Simulation summary

[HSE06] Ta2N (space group P-31m), (10-11) surface, 10.0 Å film: DOS near EF (about ±0.2 eV) = 0.414 states/eV per atom
[r²SCAN] TiPt5, slab model of the (100) surface, roughly 10 Å in thickness, outermost Pt sites occupied by Ir: DOS near EF (about ±0.2 eV) = 1.105 states/eV per atom
[r2SCAN+SOC] Mg4PtPdGe2 (space group P-6m2), (11-20) surface plane, 8.8 Å thin film: DOS near EF (about ±0.2 eV) = 0.208 states/eV per atom
[r2SCAN+SOC] Y2Pt2In3 (space group C2/m): DOS near EF (about ±0.2 eV) = 0.659 states/eV per atom
[PBEsol] Ca2PdCuAl4 (space group Amm2), (010) surface, 4.2 Å film (remark: doubtful): DOS near EF (about ±0.2 eV) = 0.625 states/eV per atom
[r²SCAN] MnGaB (space group Cmmm), (110) surface, 5.5 Å film (remark: doubtful: the cells may be in different spin or electronic states, so their differences needn't come from the stated change): DOS near EF (about ±0.2 eV) = 0.233 states/eV per atom, electron spin polarization in an energy window around EF = -8.54 %
[HSE06] Hf2Si (space group P-62m), (10-10) surface plane, 12.5 Å thin film: DOS near EF (about ±0.2 eV) = 0.476 states/eV per atom
[HSE06] Ca3MgIn (space group Cmcm): DOS near EF (about ±0.2 eV) = 0.410 states/eV per atom
[r²SCAN] Ba4PtAg2 (space group C2/m): DOS near EF (about ±0.2 eV) = 0.573 states/eV per atom
[PBEsol] Ir3Pt (space group R-3m): DOS near EF (about ±0.2 eV) = 1.081 states/eV per atom, mean Fermi speed = 5.281 10⁵ m/s
[BLYP] Ag3Sn (space group I4/mmm), (100) surface plane, 8.4 Å thin film (remark: doubtful: the k-mesh, or the interpolation on it, may be too coarse): DOS near EF (about ±0.2 eV) = 0.423 states/eV per atom
[HSE06] Mg4IrPdIn2 (space group P-6m2), (11-20) surface plane, 6.9 Å thin film (remark: doubtful): DOS near EF (about ±0.2 eV) = 0.509 states/eV per atom
[HSE06] IrIn3 (space group Cmcm), (010) surface plane, 9.6 Å thin film: DOS near EF (about ±0.2 eV) = 0.380 states/eV per atom
[PBEsol] Y4Ru2Ag, slab model of the (0001) surface, roughly 8 angstroms thick, using the ordered phase's crystallographic axes, outermost yttrium atoms replaced by erbium: DOS near EF (about ±0.2 eV) = 2.699 states/eV per atom, electron spin polarization in an energy window around EF = -80.38 %, largest local magnetic moment (spin contribution) = 2.498 μB
[HSE06] Au5Ag4 (space group I4/mmm), (100) surface plane, 13.0 Å thin film (remark: doubtful): DOS near EF (about ±0.2 eV) = 0.186 states/eV per atom
[PBEsol] V3CoNi2 (space group P4/mmm), (110) surface plane, 5.3 Å thin film: DOS near EF (about ±0.2 eV) = 1.299 states/eV per atom
[HISS] Ba2Pt2In (space group C2/c), (100) surface plane, 10.1 Å thin film: DOS near EF (about ±0.2 eV) = 0.458 states/eV per atom
[vdW-DF3-opt1] MgHf2In3 (space group P4/mmm), (110) surface plane, 6.6 Å thin film (remark: doubtful): DOS near EF (about ±0.2 eV) = 0.789 states/eV per atom
[LDA] Pb6S5 (space group C2/m), (110) surface plane, 11.8 Å thin film: DOS near EF (about ±0.2 eV) = 0.274 states/eV per atom
[r²SCAN] NbRh2Al, (110) film, about 8 Å thick, with Ga for the outermost Al: DOS near EF (about ±0.2 eV) = 0.843 states/eV per atom
[LDA] Zr2Co2Sn (space group Cmmm): DOS near EF (about ±0.2 eV) = 0.878 states/eV per atom
[SOGGA] Sc2Sb (space group P4/nmm), (101) surface plane, 14.7 Å thin film: DOS near EF (about ±0.2 eV) = 1.280 states/eV per atom
[optB88-vdW] Sc5Sb4S (space group I4/mmm), (001) surface plane, 14.2 Å thin film: DOS near EF (about ±0.2 eV) = 0.283 states/eV per atom
[PBEsol] FeAuSb4 (space group P2/m), (110) surface, 6.3 Å film: DOS near EF (about ±0.2 eV) = 0.414 states/eV per atom
[HSE12s] Ba6CaMg (space group I4/mmm), (100) surface plane, 15.9 Å thin film: DOS near EF (about ±0.2 eV) = 1.374 states/eV per atom
[PBEsol] Fe6Pt5Ni (space group Immm), (001) surface plane, 11.2 Å thin film: DOS near EF (about ±0.2 eV) = 0.881 states/eV per atom, electron spin polarization in an energy window around EF = -34.51 %, largest local magnetic moment (spin contribution) = 3.061 μB
[r2SCAN+SOC] PtSi (space group I4/mcm), (110) surface, 11.6 Å film: DOS near EF (about ±0.2 eV) = 0.220 states/eV per atom
[MS1] VRh8 (space group I4/mmm), (110) surface plane, 11.3 Å thin film: DOS near EF (about ±0.2 eV) = 1.214 states/eV per atom
[LDA] Zr3CuAl3Si2 (space group P-62m), (10-10) surface plane, 17.4 Å thin film: DOS near EF (about ±0.2 eV) = 0.523 states/eV per atom
[r²SCAN] CuFeSb (space group P4/nmm), (100) surface plane, 9.6 Å thin film: DOS near EF (about ±0.2 eV) = 0.365 states/eV per atom, electron spin polarization in an energy window around EF = -22.01 %, largest local magnetic moment (spin contribution) = 3.027 μB
[PBEsol] Rh4CoAl5 (space group P4/mmm): DOS near EF (about ±0.2 eV) = 0.258 states/eV per atom, electron spin polarization in an energy window around EF = 5.32 %, Hill-averaged shear modulus GH = 114.5 GPa, VRH Young's modulus = 290.3 GPa, elastic tensor component C11 = 338.8 GPa, elastic tensor component C12 = 144.1 GPa
[TM] HfAgCuIn, slab model of the (110) surface, roughly 14 Å in thickness, outermost Ag sites occupied by Au: DOS near EF (about ±0.2 eV) = 0.421 states/eV per atom